First-principles data

| Compound | Symmetry | Case | Method | Remark | ²⁹Si isotropic hyperfine coupling constant [MHz] | Axial component b of the ²⁹Si hyperfine tensor (A∥ = a + 2b) [MHz] |
|---|---|---|---|---|---|---|
| diamond cubic Si | Fd-3m | Cd on Si's site, charge 0, spin 1, about C3v symmetry, nucleus: Si with 4 Si at 2.36 Å, 3.73 Å from the atom with the most spin, mean of 6 alike | HSE06 | the ground state is unsure; the isotropic part lacks core polarization | -8.37 | -2.48 |
| 4H-SiC | P63mc | C on Si's site next to a vacancy of Si, 4H polytype, charge -2, spin 1, on the hexagonal site of Si and the quasi-cubic site of Si, about C1 symmetry, nucleus: Si with 4 C at 1.82 to 1.91 Å, 3.78 Å from the atom with the most spin | r²SCAN on HSE06 geometries | the isotropic part lacks core polarization | 14.0 | 0.36 |